{"compound": "oxygen vacancy containing a single hydrogen atom, amorphous InGaZnO4, 270 K/ps cooling", "system": "mean over 4 sites with 1 In + 1 Ga + 2 Zn around the site", "method": "HSE06 hybrid DFT", "remark": "a learned potential made the glass; not checked against measurements", "reaction energy per H for filling the vacancy from H2 gas (negative = favorable), charge state 0 when empty and +1 when filled, Fermi level at the CBM [eV]": -0.53, "reaction energy per H for filling the vacancy from H2 gas (negative = favorable), charge state +2 when empty and +1 when filled, Fermi level at the CBM [eV]": -0.78}